Computed values

With r²SCAN+U shifted to the HSE06 gap, we obtain for Sr2CrTaO6 (I4/m) a refractive index perpendicular to the c axis at 589 nm of 2.13 and a refractive index n_c at 589 nm of 2.14.
With r2SCAN, we obtain for BaSrInGa (Amm2) a V_zz at the Ba nucleus of 3.97 ×10²¹ V/m², a η_Q(Ba) of 0.58, a Ba quadrupolar coupling magnitude of 22.7 MHz, a highest nuclear quadrupole resonance frequency of barium of 12.0 MHz, a V_zz at the Sr nucleus of -1.83 ×10²¹ V/m² and a η_Q(Sr) of 0.32.
With r2SCAN, we obtain for CaRhSn (Pnma) a real part of the dielectric function at 633 nm of -6.8 and an Im(ε) at 633 nm of 11.
Calculations on Cs6SrI8 (R-3) with r²SCAN+rVV10 yield a nearest-neighbour Sr–I distance of 3.28 Å and a nearest-neighbour Cs–I distance of 3.81 Å.
With r2SCAN, we obtain for ScNb5Mo6 (Immm) a V/N of 17 Å^3/atom.
With r²SCAN+rVV10, we obtain for GdSbBr6 (C2) a Sb quadrupolar coupling magnitude of 5.84 MHz and a highest nuclear quadrupole resonance frequency of antimony of 1.69 MHz.
Calculations on Rb3Ce3HfS8 (R-3m) with r²SCAN+rVV10 yield a number of electrons in occupied 3p states per S atom of 4.8 and a normalized first moment of the occupied S 3p projected density of states about the VBM of -3.22 eV.
With r²SCAN+rVV10 shifted to the HSE06 gap, we obtain for C14H12F2N2O3 (P-1) a long-wavelength limit of the optical refractive index n_∞ of 1.73, an electronic dielectric constant of 3.01, a real refractive index (589 nm) of 1.78, a Δn (long-wavelength limit) of 0.263, a Δn(589 nm) of 0.301 and an Abbe value of 21.
With r2SCAN, we obtain for Ba3Ga2(HPO3)6 (R-3) an energy separation between the two highest valence bands of 0.04 eV.
Calculations on Sr2Au4Zn3In (P-4m2) with r2SCAN yield a real part of the dielectric function at 633 nm of -14 and an Im(ε) at 633 nm of 15.
Calculations on NbMoNi6 (Pmm2) with r2SCAN yield an absorptive part of the interband relative permittivity at 3 eV of 27 and an absorptive part of the interband relative permittivity at 5 eV of 8.9.
Calculations on Ni9O10 (P-1) with r²SCAN+U yield a C45 of 1.6 GPa, a C46 of 10.6 GPa and a C56 of -1.8 GPa.